First-principles data

Q: What does ωB97M-V//ωB97X-D3(BJ) give for the gas-phase proton-transfer reaction W(CH3O)2Br3 + CH3OH → W(CH3O)3Br2 + HBr?
A: The quantum tunnelling correction factor at 100 °C from the Eckart model for the highest transition state is 1, the quantum tunnelling correction factor at 200 °C from the Eckart model for the highest transition state is 1, the quantum tunnelling correction factor at 300 °C from the Eckart model for the highest transition state is 1 and the quantum tunnelling correction factor at 400 °C from the Eckart model for the highest transition state is 1.

Task: estimate the ωB97M-V//ωB97X-D3(BJ) result for the gas-phase abstraction Ti(CH3)2Cp2 + CH3 → Ti(CH2)(CH3)Cp2 + CH4.
Answer: quantum tunnelling correction factor at 100 °C from the Eckart model for the highest transition state 7.8, quantum tunnelling correction factor at 200 °C from the Eckart model for the highest transition state 3.3, quantum tunnelling correction factor at 300 °C from the Eckart model for the highest transition state 2.2 and quantum tunnelling correction factor at 400 °C from the Eckart model for the highest transition state 1.8

Q: What does ωB97M-V//ωB97X-D3(BJ) give for the gas-phase ligand exchange (hfac)Rh(CO)2 + HI → RhI(CO)2 + hfacH (Hhfac: hexafluoroacetylacetone (enol), hfac: hexafluoroacetylacetonate)?
A: The quantum tunnelling correction factor at 100 °C from the Eckart model for the highest transition state is 0.98, the quantum tunnelling correction factor at 200 °C from the Eckart model for the highest transition state is 0.98, the quantum tunnelling correction factor at 300 °C from the Eckart model for the highest transition state is 0.98 and the quantum tunnelling correction factor at 400 °C from the Eckart model for the highest transition state is 0.99.

Task: estimate the ωB97M-V//ωB97X-D3(BJ) result for Ta(N(CH3)2)5 + H → Ta(CH3NCH2)(N(CH3)2)4 + H2 (gas-phase abstraction).
Answer: quantum tunnelling correction factor at 100 °C from the Eckart model for the highest transition state 1.9, quantum tunnelling correction factor at 200 °C from the Eckart model for the highest transition state 1.5, quantum tunnelling correction factor at 300 °C from the Eckart model for the highest transition state 1.3 and quantum tunnelling correction factor at 400 °C from the Eckart model for the highest transition state 1.2

Task: estimate the ωB97M-V//ωB97X-D3(BJ) result for the gas-phase silylation Ir(Me-amd)(CO)2 + Si2H6 → Ir(SiH3)(CO)2 + SiH3N(C(CH3)(NCH3))(CH3) (Me-amd: N,N'-dimethylacetamidinate).
Answer: quantum tunnelling correction factor at 100 °C from the Eckart model for the highest transition state 1, quantum tunnelling correction factor at 200 °C from the Eckart model for the highest transition state 1, quantum tunnelling correction factor at 300 °C from the Eckart model for the highest transition state 1 and quantum tunnelling correction factor at 400 °C from the Eckart model for the highest transition state 1

Q: What does ωB97M-V//ωB97X-D3(BJ) give for the gas-phase ligand exchange SiH2(CH3)(N(CH3)2) + SiH4 → SiH3N(CH3)2 + SiH3CH3?
A: The quantum tunnelling correction factor at 100 °C from the Eckart model for the highest transition state is 1.2, the quantum tunnelling correction factor at 200 °C from the Eckart model for the highest transition state is 1.1, the quantum tunnelling correction factor at 300 °C from the Eckart model for the highest transition state is 1.1 and the quantum tunnelling correction factor at 400 °C from the Eckart model for the highest transition state is 1.

Task: estimate the ωB97M-V//ωB97X-D3(BJ) result for the gas-phase reaction Si(OCH3)3(CH2CH2CH3) + cyclo[NHSiH2NHSiH2] → Si(OCH3)2(CH2CH2CH3)(NHSiH2NHSiH2OCH3) (second reactant: a molecular model of a silazane ring of two Si; surface modeled: silicon nitride).
Answer: quantum tunnelling correction factor at 100 °C from the Eckart model for the highest transition state 1, quantum tunnelling correction factor at 200 °C from the Eckart model for the highest transition state 1, quantum tunnelling correction factor at 300 °C from the Eckart model for the highest transition state 1 and quantum tunnelling correction factor at 400 °C from the Eckart model for the highest transition state 1

Q: What does ωB97M-V//ωB97X-D3(BJ) give for the gas-phase proton-transfer reaction W(NH2)2Cl4 + NH3 → W(NH2)3Cl3 + HCl?
A: The quantum tunnelling correction factor at 100 °C from the Eckart model for the highest transition state is 1.3, the quantum tunnelling correction factor at 200 °C from the Eckart model for the highest transition state is 1.2, the quantum tunnelling correction factor at 300 °C from the Eckart model for the highest transition state is 1.1 and the quantum tunnelling correction factor at 400 °C from the Eckart model for the highest transition state is 1.1.

Q: What does ωB97M-V//ωB97X-D3(BJ) give for the gas-phase oxidative addition WCp2 + HF → WHCp2F?
A: The Eckart tunnelling factor for the highest-energy transition state of the triplet pathway at 100 °C is 1.6, the Eckart tunnelling factor for the highest-energy transition state of the triplet pathway at 200 °C is 1.3, the Eckart tunnelling factor for the highest-energy transition state of the triplet pathway at 300 °C is 1.2 and the Eckart tunnelling factor for the highest-energy transition state of the triplet pathway at 400 °C is 1.2.

Q: What does ωB97M-V//ωB97X-D3(BJ) give for the gas-phase insertion TaH3Cp2 + SiCl2 → TaH2(SiHCl2)Cp2?
A: The quantum tunnelling correction factor at 100 °C from the Eckart model for the highest transition state is 1, the quantum tunnelling correction factor at 200 °C from the Eckart model for the highest transition state is 1, the quantum tunnelling correction factor at 300 °C from the Eckart model for the highest transition state is 1 and the quantum tunnelling correction factor at 400 °C from the Eckart model for the highest transition state is 1.

Task: estimate the ωB97M-V//ωB97X-D3(BJ) result for the gas-phase abstraction Ni(Me-amd)2 + H → Ni(CH3NC(CH2)NCH3)(Me-amd) + H2 (Me-amd: N,N'-dimethylacetamidinate).
Answer: quantum tunnelling correction factor at 100 °C from the Eckart model for the highest transition state 4.9, quantum tunnelling correction factor at 200 °C from the Eckart model for the highest transition state 2.6, quantum tunnelling correction factor at 300 °C from the Eckart model for the highest transition state 1.9 and quantum tunnelling correction factor at 400 °C from the Eckart model for the highest transition state 1.6

Q: What does ωB97M-V//ωB97X-D3(BJ) give for the gas-phase ligand exchange Rh(MeCp)(chd) + Al(CH3)3 → Rh(CH3)(chd) + Al(MeCp)(CH3)2 (chd: 1,3-cyclohexadiene)?
A: The quantum tunnelling correction factor at 100 °C from the Eckart model for the highest transition state is 1, the quantum tunnelling correction factor at 200 °C from the Eckart model for the highest transition state is 1, the quantum tunnelling correction factor at 300 °C from the Eckart model for the highest transition state is 1 and the quantum tunnelling correction factor at 400 °C from the Eckart model for the highest transition state is 1.

Q: What does ωB97M-V//ωB97X-D3(BJ) give for the gas-phase abstraction Ir(cod)Cp + H → Ir(cyclo[CH2CH2CHCHCH2CHCHCH])Cp + H2 (cod: 1,5-cyclooctadiene)?
A: The quantum tunnelling correction factor at 100 °C from the Eckart model for the highest transition state is 3, the quantum tunnelling correction factor at 200 °C from the Eckart model for the highest transition state is 2, the quantum tunnelling correction factor at 300 °C from the Eckart model for the highest transition state is 1.6 and the quantum tunnelling correction factor at 400 °C from the Eckart model for the highest transition state is 1.4.

Task: estimate the ωB97M-V//ωB97X-D3(BJ) result for the gas-phase abstraction Cu(iPr-amd) + O → Cu(CH3CH(CH2)NC(CH3)NCH(CH3)CH3) + OH (iPr-amd: N,N'-diisopropylacetamidinate).
Answer: quantum tunnelling correction factor at 100 °C from the Eckart model for the highest transition state 1, quantum tunnelling correction factor at 200 °C from the Eckart model for the highest transition state 1, quantum tunnelling correction factor at 300 °C from the Eckart model for the highest transition state 1 and quantum tunnelling correction factor at 400 °C from the Eckart model for the highest transition state 1

Q: What does ωB97M-V//ωB97X-D3(BJ) give for the gas-phase oxygen transfer Ru(CO)3 + N2O → RuO(CO)3 + N2 (remark: spin-contaminated)?
A: The quantum tunnelling correction factor at 100 °C from the Eckart model for the highest transition state is 1, the quantum tunnelling correction factor at 200 °C from the Eckart model for the highest transition state is 1, the quantum tunnelling correction factor at 300 °C from the Eckart model for the highest transition state is 1 and the quantum tunnelling correction factor at 400 °C from the Eckart model for the highest transition state is 1.

Task: estimate the ωB97M-V//ωB97X-D3(BJ) result for the gas-phase oxidative addition RhCl3 + H2O → RhH(OH)Cl3.
Answer: Eckart tunnelling factor for the highest-energy transition state of the triplet pathway at 100 °C 1.8, Eckart tunnelling factor for the highest-energy transition state of the triplet pathway at 200 °C 1.4, Eckart tunnelling factor for the highest-energy transition state of the triplet pathway at 300 °C 1.3 and Eckart tunnelling factor for the highest-energy transition state of the triplet pathway at 400 °C 1.2

Task: estimate the ωB97M-V//ωB97X-D3(BJ) result for the gas-phase proton-transfer reaction W(CH3O)F5 + CH3OH → W(CH3O)2F4 + HF.
Answer: quantum tunnelling correction factor at 100 °C from the Eckart model for the highest transition state 1, quantum tunnelling correction factor at 200 °C from the Eckart model for the highest transition state 1, quantum tunnelling correction factor at 300 °C from the Eckart model for the highest transition state 1 and quantum tunnelling correction factor at 400 °C from the Eckart model for the highest transition state 1

Q: What does ωB97M-V//ωB97X-D3(BJ) give for the vapor-phase exchange reaction of Nb(CH3O)5 with SiH3N(CH3)2 yielding Nb(N(CH3)2)(CH3O)4 and SiH3OCH3?
A: The quantum tunnelling correction factor at 100 °C from the Eckart model for the highest transition state is 1, the quantum tunnelling correction factor at 200 °C from the Eckart model for the highest transition state is 1, the quantum tunnelling correction factor at 300 °C from the Eckart model for the highest transition state is 1 and the quantum tunnelling correction factor at 400 °C from the Eckart model for the highest transition state is 1.

Task: estimate the ωB97M-V//ωB97X-D3(BJ) result for VCl4 + SiF2 → V(SiClF2)Cl3 (insertion, gas phase).
Answer: quantum tunnelling correction factor at 100 °C from the Eckart model for the highest transition state 1, quantum tunnelling correction factor at 200 °C from the Eckart model for the highest transition state 1, quantum tunnelling correction factor at 300 °C from the Eckart model for the highest transition state 1 and quantum tunnelling correction factor at 400 °C from the Eckart model for the highest transition state 1

Q: What does ωB97M-V//ωB97X-D3(BJ) give for the gas-phase ligand exchange MoO2F2 + SiH2I2 → MoO2FI + SiH2FI?
A: The quantum tunnelling correction factor at 100 °C from the Eckart model for the highest transition state is 1, the quantum tunnelling correction factor at 200 °C from the Eckart model for the highest transition state is 1, the quantum tunnelling correction factor at 300 °C from the Eckart model for the highest transition state is 1 and the quantum tunnelling correction factor at 400 °C from the Eckart model for the highest transition state is 1.

Q: What does ωB97M-V//ωB97X-D3(BJ) give for the gas-phase protolysis Ni(EtCp)2 + N2H4 → Ni(NH2NH)(EtCp) + EtCpH (EtCpH: 1-ethylcyclopentadiene)?
A: The Eckart tunnelling factor for the highest-energy transition state of the triplet pathway at 100 °C is 1.2, the Eckart tunnelling factor for the highest-energy transition state of the triplet pathway at 200 °C is 1.1, the Eckart tunnelling factor for the highest-energy transition state of the triplet pathway at 300 °C is 1.1 and the Eckart tunnelling factor for the highest-energy transition state of the triplet pathway at 400 °C is 1.1.

Task: estimate the ωB97M-V//ωB97X-D3(BJ) result for Al(CH3CH(CH3)O)(CH3)F(g) + HF(g) → Al(CH3CH(CH3)O)F2(g) + CH4(g).
Answer: quantum tunnelling correction factor at 100 °C from the Eckart model for the highest transition state 1, quantum tunnelling correction factor at 200 °C from the Eckart model for the highest transition state 1, quantum tunnelling correction factor at 300 °C from the Eckart model for the highest transition state 1 and quantum tunnelling correction factor at 400 °C from the Eckart model for the highest transition state 1

Q: What does ωB97M-V//ωB97X-D3(BJ) give for the gas-phase ligand exchange Rh(CH2CHCH2)3 + Al(N(CH3)2)3 → Rh(CH2CHCH2)2(N(CH3)2) + Al(CH2CHCH2)(N(CH3)2)2?
A: The quantum tunnelling correction factor at 100 °C from the Eckart model for the highest transition state is 1, the quantum tunnelling correction factor at 200 °C from the Eckart model for the highest transition state is 1, the quantum tunnelling correction factor at 300 °C from the Eckart model for the highest transition state is 1 and the quantum tunnelling correction factor at 400 °C from the Eckart model for the highest transition state is 1.

Q: What does ωB97M-V//ωB97X-D3(BJ) give for the vapor-phase reaction of the amidinate Ir(Me-amd)(CO) with H2O yielding IrH(Me-amd)(OH)(CO) (Me-amd: N,N'-dimethylacetamidinate)?
A: The quantum tunnelling correction factor at 100 °C from the Eckart model for the highest transition state is 1, the quantum tunnelling correction factor at 200 °C from the Eckart model for the highest transition state is 1, the quantum tunnelling correction factor at 300 °C from the Eckart model for the highest transition state is 1 and the quantum tunnelling correction factor at 400 °C from the Eckart model for the highest transition state is 1.

Q: What does ωB97M-V//ωB97X-D3(BJ) give for the gas-phase abstraction Sb(N(CH3)2)3 + NH2 → Sb(CH3NCH2)(N(CH3)2)2 + NH3?
A: The quantum tunnelling correction factor at 100 °C from the Eckart model for the highest transition state is 1.6, the quantum tunnelling correction factor at 200 °C from the Eckart model for the highest transition state is 1.3, the quantum tunnelling correction factor at 300 °C from the Eckart model for the highest transition state is 1.2 and the quantum tunnelling correction factor at 400 °C from the Eckart model for the highest transition state is 1.2.

Task: estimate the ωB97M-V//ωB97X-D3(BJ) result for the gas-phase proton-transfer reaction Hf(CH3O)2(OH)2 + H2O → Hf(CH3O)(OH)3 + CH3OH.
Answer: quantum tunnelling correction factor at 100 °C from the Eckart model for the highest transition state 1, quantum tunnelling correction factor at 200 °C from the Eckart model for the highest transition state 1, quantum tunnelling correction factor at 300 °C from the Eckart model for the highest transition state 1 and quantum tunnelling correction factor at 400 °C from the Eckart model for the highest transition state 1

Task: estimate the ωB97M-V//ωB97X-D3(BJ) result for the silyl-transfer reaction RhCl(PF3)2 + SiHCl3 → Rh(SiCl3)(PF3)2 + HCl in the gas phase.
Answer: quantum tunnelling correction factor at 100 °C from the Eckart model for the highest transition state 1, quantum tunnelling correction factor at 200 °C from the Eckart model for the highest transition state 1, quantum tunnelling correction factor at 300 °C from the Eckart model for the highest transition state 1 and quantum tunnelling correction factor at 400 °C from the Eckart model for the highest transition state 1

Q: What does ωB97M-V//ωB97X-D3(BJ) give for RhCl3 + SiH(CH3)3 → RhHCl2 + SiCl(CH3)3 (gas-phase ligand exchange)?
A: The Eckart tunneling correction factor for the highest transition state on the singlet pathway at 100 °C is 1, the Eckart tunneling correction factor for the highest transition state on the singlet pathway at 200 °C is 1, the Eckart tunneling correction factor for the highest transition state on the singlet pathway at 300 °C is 1 and the Eckart tunneling correction factor for the highest transition state on the singlet pathway at 400 °C is 1.

Q: What does ωB97M-V//ωB97X-D3(BJ) give for the gas-phase ligand exchange Sn(CH3)3Cl + Al(CH3)3 → Sn(CH3)4 + Al(CH3)2Cl?
A: The quantum tunnelling correction factor at 100 °C from the Eckart model for the highest transition state is 1, the quantum tunnelling correction factor at 200 °C from the Eckart model for the highest transition state is 1, the quantum tunnelling correction factor at 300 °C from the Eckart model for the highest transition state is 1 and the quantum tunnelling correction factor at 400 °C from the Eckart model for the highest transition state is 1.

Task: estimate the ωB97M-V//ωB97X-D3(BJ) result for the gas-phase ligand exchange Rh(EtCp)(cod) + Al(CH3)3 → Rh(CH3)(cod) + Al(EtCp)(CH3)2 (cod: 1,5-cyclooctadiene).
Answer: quantum tunnelling correction factor at 100 °C from the Eckart model for the highest transition state 1, quantum tunnelling correction factor at 200 °C from the Eckart model for the highest transition state 1, quantum tunnelling correction factor at 300 °C from the Eckart model for the highest transition state 1 and quantum tunnelling correction factor at 400 °C from the Eckart model for the highest transition state 1

Q: What does ωB97M-V//ωB97X-D3(BJ) give for the gas-phase ligand exchange Cu(dmap)2 + SiH2I2 → Cu(dmap)I + SiH2IOCH(CH2N(CH3)2)(CH3) (dmap: 1-dimethylamino-2-propoxide)?
A: The quantum tunnelling correction factor at 100 °C from the Eckart model for the highest transition state is 1, the quantum tunnelling correction factor at 200 °C from the Eckart model for the highest transition state is 1, the quantum tunnelling correction factor at 300 °C from the Eckart model for the highest transition state is 1 and the quantum tunnelling correction factor at 400 °C from the Eckart model for the highest transition state is 1.

Q: What does ωB97M-V//ωB97X-D3(BJ) give for the gas-phase proton-transfer reaction Al(C2H5)3 + PH3 → Al(C2H5)2(PH2) + C2H6?
A: The quantum tunnelling correction factor at 100 °C from the Eckart model for the highest transition state is 3.3, the quantum tunnelling correction factor at 200 °C from the Eckart model for the highest transition state is 2, the quantum tunnelling correction factor at 300 °C from the Eckart model for the highest transition state is 1.6 and the quantum tunnelling correction factor at 400 °C from the Eckart model for the highest transition state is 1.4.